DFT results

HSE06 gives a monoclinic In2Ga2STe5(0 1 0) slab (Cm, #8) (film 4.2 angstroms in thickness) a specific surface energy of 0.16 J/m².